Computed values

crystal & symmetry & system & method & remark & result \\
\hline
ordinary Si–Si bond in the vicinity of the interface of nitrided SiO$_2$ with (001) silicon & - & 1.2 Å into the Si from interface 1, total charge 0, reaction: Si-Si + H2S → Si-SH + H-Si & hybrid DFT (HSE06) & one path at one site in one model; not checked against measurements & energy change from the isolated neutral site and gaseous H$_2$S to the initial state 0.16 eV; TS energy referenced to the separated reactants, neutral site and gas-phase H$_2$S 2.24 eV; relative energy of the final state (zero: separated neutral site and H$_2$S gas molecule) 1.18 eV \\
gaseous YBr2(NH2) & - & name: amidodibromoyttrium & r2SCAN-D4//ωB97X-D3(BJ) & not checked against measurements & vertical IP 9.37 eV; IE_ad 8.76 eV; vertical electron affinity EA_v 1.04 eV; adiabatic electron affinity EA_ad 1.15 eV; first VDE of the corresponding monoanion 1.28 eV \\
LiZrSe2 & P-3m1 & r2SCAN structure & r2SCAN+SOC & the lattice has imaginary phonons at 295 K in one or more functionals & (ρ₀λ)_a, constant mean free path 12.6 ×10⁻¹⁶ Ω m²; product of bulk resistivity and electron mean free path for current along c, with constant mean free path 91.7 ×10⁻¹⁶ Ω m²; ρλ product (constant mean free path, from the direction-averaged conductivity) 17.7 ×10⁻¹⁶ Ω m² \\
AlH$_3$Cl(a) → AlH$_2$Cl(a) + H(a) on NiAl(110)-Al/Ni & - & - & rev-vdW-DF2 & this method missed its lab check & activation energy (E$_a$) relative to the adsorbed reactant state 0.05 eV \\
non-crystalline In–Ga–Zn oxide with [In]:[Ga]:[Zn] = 1:1:2 & - & O atom (neighbours Zn at 1.87 Å (which has 4 O), In at 2.12 Å (5 O), In at 2.15 Å (6 O), Zn at 2.23 Å (5 O); 2.39 Å from the defect) at interstitial H (charge 0; as H on metal; nearest metals Zn at 1.8 Å, Ga at 2.7 Å, Zn at 2.9 Å, In at 2.9 Å and In at 3.2 Å) & HSE06 on r2SCAN geometries & a learned potential made the glass; the structure isn't a minimum in HSE06; this form is never the stable one in HSE06 & contact hyperfine parameter for O-17 -47.0 MHz; ¹⁷O hyperfine coupling A$_{xx}$ (smallest-magnitude principal value) -34.0 MHz; intermediate-magnitude ¹⁷O A-tensor principal component -34.2 MHz; ¹⁷O hyperfine tensor eigenvalue of greatest magnitude -72.9 MHz \\
gas-phase dissociative electron attachment e⁻ + Ta(iPr)Cl4 → TaCl4⁻ + iPr & - & - & ωB97M-V//ωB97X-D3(BJ) & not checked against measurements; a ground state's spin is unsure & thermodynamic energy threshold E$_{thr}$ at 0 K 0.09 eV \\
HfO$_2$(001) (monoclinic, clean surface) & - & ordered monolayer of the sulfonic acid C8H18O3S (R-SO3H → RSO3* + H*, R = octyl, H* on a surface anion), 2.53 molecules per nm², 2 per cell & r2SCAN+rVV10 on rev-vdW-DF2 geometries & not checked against measurements; includes a rearrangement of the surface & grafting energy per molecule from the vapour onto the ungrafted surface (favourable when negative) -3.91 eV \\
gaseous OsO2Cl & - & name: chlorodioxoosmium & B2GP-PLYP-D3(BJ)//ωB97X-D3(BJ) & not checked against measurements & vertical IP 9.74 eV; IE_ad 9.65 eV; vertical electron affinity EA_v 2.43 eV; adiabatic electron affinity EA_ad 2.66 eV; first VDE of the corresponding monoanion 2.79 eV \\
α-cristobalite SiO$_2$(101) surface with 4.9 single silanols/nm² & - & etch step (*O)Si(CH3)3 + H2O(g) → *OH + Si(CH3)3(OH)(g) (H2O breaking the last Si-O back bond), 1.63 nm² cell & transition-state theory on rev-vdW-DF2//r2SCAN+rVV10 & r2SCAN+rVV10 missed its lab check on barriers & log10(r/s⁻¹) for barrier crossing per vacant site from the gas at 1 Torr and 25 °C -16.5; log10(r/s⁻¹) for barrier crossing per vacant site from the gas at 1 Torr and 250 °C -9.0; log10(r/s⁻¹) for barrier crossing per vacant site from the gas at 1 Torr and 600 °C -4.9; log10 of the forward rate constant (s⁻¹) at 25 °C, starting from the adsorbed reactant -14.0; log10 of the forward rate constant (s⁻¹) at 250 °C, starting from the adsorbed reactant -2.8; log10 of the forward rate constant (s⁻¹) at 600 °C, starting from the adsorbed reactant 3.2 \\
non-crystalline InGaZnO$_4$ & - & O atom (bonded to 2 In and 2 Zn; 3.44 Å from the defect) at interstitial H (charge -1; as a hydroxyl; nearest metals Zn at 2.4 Å, Zn at 2.4 Å, Zn at 2.5 Å, In at 2.7 Å and Ga at 2.8 Å) & HSE06 on r2SCAN geometries & such values missed their lab check; a learned potential made the glass; metals trap two of the electrons, and in HSE06 such forms are almost never as stable as charge +1; includes a lasting rearrangement of the glass & ¹⁷O QCC (C_Q) 1.14 MHz \\
SiMe3Cl adsorbed on bare TiN(111), ending in Ti & - & coverage 1.08 per nm², intact & r2SCAN+rVV10 & the slab's magnetism is unchecked; the slab's magnetism is probably much exaggerated; at best metastable, as a reacted form is lower in r2SCAN+rVV10 & net QTAIM charge of the adsorbate -0.26 e; work function change upon adsorption -1.85 eV; unsigned net spin moment of the adsorbate by Hirshfeld population analysis 0.06 μ_B \\
gaseous C8H9 (SMILES C[CH]c1ccccc1) & - & - & ωB97M-V//ωB97X-D3(BJ) & not checked against measurements & adiabatic electron affinity EA_ad 0.75 eV \\
amorphous In-Ga-Zn oxide (In:Ga:Zn = 1:3:2) & - & O atom (neighbours Ga at 1.82 Å (which has 3 O), Ga at 1.86 Å (4 O), Zn at 1.90 Å (4 O); 3.04 Å from the defect) at an O vacancy (charge +1; the missing O was bonded to 2 Ga and 1 Zn; nearest metals Ga at 1.9 Å, Ga at 1.9 Å, Zn at 2.8 Å, Ga at 3.2 Å and Ga at 3.3 Å) & LAK on r2SCAN geometries & not checked against measurements; a learned potential made the glass; this form is never the stable one in HSE06 & contact hyperfine parameter for O-17 -32.1 MHz; ¹⁷O hyperfine coupling A$_{xx}$ (smallest-magnitude principal value) -20.0 MHz; intermediate-magnitude ¹⁷O A-tensor principal component -20.1 MHz; ¹⁷O hyperfine tensor eigenvalue of greatest magnitude -56.1 MHz \\
the reaction Ru(C2H5)Cp(CO)2* + O* → Ru(C2H4)Cp(CO)2* + OH* on Ru(0001) precovered with 7.5 O per nm² & - & 1.59 nm² cell & RPBE//rev-vdW-DF2 & the clean surface's cell may differ in width & transition-state energy relative to that on the clean surface, both referenced to the gas phase 1.76 eV \\
β-Si$_3$N$_4$(0001) covered with NH$_2$ (6.0 nm⁻²) and NH (6.0 nm⁻²) & - & cell's unreacted N-H bonds (23, held in place) around the step N-H* + SiMe3Cl → N-SiMe3* + HCl, 1.5 nm² cell & PBEsol Born charges & not checked against measurements; rough, from few k-points & total integrated IR intensity of their stretching bands before the step (out-of-plane polarization) 249 km/mol \\
Ga$_2$Br$_6$ in solid form & - & molecular crystal, space group P21/c, 2 formula units per primitive cell & r2SCAN+rVV10//rev-vdW-DF2 & the same calculation in rev-vdW-DF2 missed its lab check on differences between like compounds; melting and decomposition are ignored; a very soft mode may overstate the entropy and pressure & log10 vapour pressure (Pa) at 25 °C -0.6; log10 vapour pressure (Pa) at 50 °C 0.6; log10 vapour pressure (Pa) at 100 °C 2.6; log10 vapour pressure (Pa) at 150 °C 4.2; T$_{subl}$ at p$_{sat}$ = 1 Torr 359 K \\
the reactant complex of the gas-phase addition MoO2Br2 + HCHO → Mo(HCOO)(OH)Br2 & - & singlet & PW6B95-D3(BJ)//ωB97X-D3(BJ) & not checked against measurements & ΔH(298 K) relative to separated reactants -28.2 kJ mol⁻¹ \\
HfSiO4 & I41/amd & F on O's site next to interstitial H, charge 0, atom: Si with 1 H at 1.45 Å, 3 O at 1.64 to 1.65 Å and 1 F at 2.10 Å, 1.5 Å from the defect & PBEsol ΔSCF on r2SCAN geometries & such values missed their lab check; the frozen core may make Si's shifts 10 to 20% too large & E$_B$(Si 2p) − E$_B$(Si 2p, perfect crystal) -0.50 eV \\
dissociative electron attachment to gas-phase BHFCl yielding H⁻ and BFCl & - & - & ωB97M-V//ωB97X-D3(BJ) & not checked against measurements & thermodynamic energy threshold E$_{thr}$ at 0 K 3.81 eV \\
gas-phase electron-impact dissociative ionization SbI$_3$ + e⁻ → I⁺ + SbI$_2$ + 2e⁻ & - & - & r2SCAN-D4//ωB97X-D3(BJ) & not checked against measurements & thermodynamic energy threshold E$_{thr}$ at 0 K 12.41 eV \\
bilayer of MoSSe (Se-Mo-S from the bottom) on MoSSe (S-Mo-Se from the bottom) midway between AbA BcB and AbA CaC stacking & - & sites lettered from the bottom, anions in capitals, doped by two symmetric gates, carriers at 300 K, atoms held fixed & r2SCAN+rVV10 & not checked against measurements & electronic free energy relative to AbA BcB stacking at a hole density of 3×10¹³ cm⁻² 13.61 meV per unit cell; electronic free energy relative to AbA BcB stacking at a hole density of 1×10¹³ cm⁻² 13.41 meV per unit cell; electronic free energy relative to AbA BcB stacking at a hole density of 0.3×10¹³ cm⁻² 13.29 meV per unit cell; electronic free energy relative to AbA BcB stacking with no carriers 13.23 meV per unit cell; electronic free energy with respect to AbA BcB stacking under electron doping of 0.3×10¹³ cm⁻² 13.23 meV per unit cell; electronic free energy with respect to AbA BcB stacking under electron doping of 1×10¹³ cm⁻² 13.23 meV per unit cell \\
O_i in an amorphous-SiO$_2$ stack bounded by Ru(0001) electrodes, with 1.1 more O atoms per nm² & - & 1.2 Å from the electrode's outer plane at interface 1, 10.5×10¹³ per cm² & hybrid DFT (HSE06) & one site in one model; its own relaxation would lower it; run without spin; not checked against measurements & E^f at E$_F$ of the metal electrode, vs. O$_2$ molecules -3.14 eV \\
aqueous conversion of [Zr(C2H3O2)(OH)(H2O)6]²⁺ (square antiprismatic, singlet, ligand bound by 1 carboxyl O) to [Zr(C2H3O2)(OH)(H2O)5]²⁺ (dodecahedral, singlet, ligand bound by 2 carboxyl O) & - & balanced by liquid water; ligand, in any protonation state: acetate & ωB97M-V/SMD//B3LYP-D4 with 12 explicit outer waters and a learned potential's vibrations & not checked against measurements; unsure by about 10 kJ/mol & standard free energy change ΔG° at 25 °C 9.0 kJ mol⁻¹ \\
(0001) face of wurtzite-structure ZnO after hydroxylation, carrying 5.6 OH bridges per nm² & - & surface Zn atom (bonded to 3 O, and to Cl of the adsorbate; 1.3 Å below the adsorbate-free surface's top heavy atom) beside intact adsorbed MoO2Cl2, coverage 0.92 per nm² & PBEsol ΔSCF on r2SCAN+rVV10 geometries & its lab check passed, but had no case like this; the slab has an unscreened polarization field; partly dissociated, with a bond stretched by over 18%; the slab's own field lowers the top's lines by roughly 0.2 eV against the substrate's; its calibration, in a metal, may not carry over; a bond of the surface opens & binding energy E$_b$ of the zinc 2p3/2 level with respect to the vacuum level of the surface without adsorbates (calibrated to one measured line) 1024.41 eV \\
the gas-phase reaction Al(CH3CH(CH3)O)(CH3)2 + Si(OH)(OSiH3)3 → Al(CH3CH(CH3)O)(CH3)(OH) + Si(CH3)(OSiH3)3 & - & second reactant: a molecular model of a lone silanol; surface modeled: silica & ωB97M-V//ωB97X-D3(BJ) & not checked against measurements & reaction enthalpy ΔH$_r$ (298 K) -34.6 kJ mol⁻¹; Gibbs free energy of the products relative to the reactants at 100 °C and 1 bar -19.9 kJ mol⁻¹; Gibbs free energy of the products relative to the reactants at 200 °C and 1 bar -16.9 kJ mol⁻¹; Gibbs free energy of the products relative to the reactants at 300 °C and 1 bar -14.1 kJ mol⁻¹; Gibbs free energy of the products relative to the reactants at 400 °C and 1 bar -11.4 kJ mol⁻¹ \\
the gas-phase reaction HN(CH3)2 + SiH(NH2)3 → H2 + Si(NH2)3(N(CH3)2) & - & second reactant: a molecular model of a hydride on nitride; surface modeled: silicon nitride & ωB97M-V//ωB97X-D3(BJ) & not checked against measurements & reaction enthalpy ΔH$_r$ (298 K) -62.5 kJ mol⁻¹; Gibbs free energy of the products relative to the reactants at 100 °C and 1 bar -40.2 kJ mol⁻¹; Gibbs free energy of the products relative to the reactants at 200 °C and 1 bar -34.4 kJ mol⁻¹; Gibbs free energy of the products relative to the reactants at 300 °C and 1 bar -28.9 kJ mol⁻¹; Gibbs free energy of the products relative to the reactants at 400 °C and 1 bar -23.7 kJ mol⁻¹ \\
reaction Mo((CH3)3CN)2Cl2* + AlH3* → Mo((CH3)3CN)2Cl* + AlH3Cl* on Mo(110) & - & - & harmonic transition-state theory on rev-vdW-DF2 & this method missed its lab check on barriers; a lower path, on which other bonds change too, may exist; the barrier may be far too high, as the path may not begin at the reactant's lowest pose & lg(k$_f$/s⁻¹) at 200 °C, site-normalised, unit coverages 4.2; lg(k$_f$/s⁻¹) at 300 °C, site-normalised, unit coverages 5.5; lg(k$_f$/s⁻¹) at 400 °C, site-normalised, unit coverages 6.4 \\
non-crystalline In–Ga–Zn oxide with [In]:[Ga]:[Zn] = 2:1:2 & - & Ga atom (with a share of the trapped electrons; neighbours O at 1.86, 1.93 and 1.96 Å; nearest metal In at 2.70 Å; 1.8 Å from the defect) at an O vacancy (charge 0; the missing O was bonded to 3 In and 1 Ga; nearest metals Ga at 1.8 Å, In at 2.0 Å, In at 2.4 Å, In at 2.5 Å and Ga at 3.5 Å) & r2SCAN ΔSCF & not checked against measurements; a learned potential made the glass & core-electron binding energy shift ΔCEBE of Ga 2p from the Ga mean in the defect-free film -0.23 eV \\
polar orthorhombic ZrO$_2$ whose cation sites are 6.25% Gd and 3.12% Ge, with 1.56% of the O sites vacant to compensate & - & stress-free, one quasi-random Zr29Gd2GeO63 cell, uniform polarization reversal with oxygen crossing the cation planes, through Pbcm & r2SCAN+rVV10 & 4f levels left out & transition-state volume per cation 33.44 Å³; theoretical band gap (at the transition state) 3.89 eV \\
GaN (wurtzite), La content 16.7% of cation sites & - & stress-free, one quasi-random Ga40La8N48 cell & DFT (r2SCAN) & not checked against measurements & κ$_⊥$ (static, perpendicular to c, fixed strain) 12.82; ε$_{33}$^S (static) 14.58 \\
aqueous-phase reaction of HF$_2$⁻ with Ge(GeH$_3$)(OH)$_2$-GeH$_3$ (Ge cluster model) that breaks the Ge-Ge bond & - & 3 further explicit waters, etchant at 1 mol/L, associative path & LC-ωPBE-D3(BJ)/SMD//B3LYP-D4 & this method missed its lab check; the change with temperature is unreliable; a lower path may exist; ωB97M-V's barriers for Ge and SiGe are far above those from measured etch rates & log10 k (Eyring, per bond, k in s⁻¹, 80 °C, 1 M etchant) -11.3 \\
dissociative electron attachment to gas-phase Co(SiH$_3$) giving SiH$_3$⁻ and Co & - & - & CCSD(T)//ωB97X-D3(BJ) & not checked against measurements & thermodynamic energy threshold E$_{thr}$ at 0 K 1.20 eV \\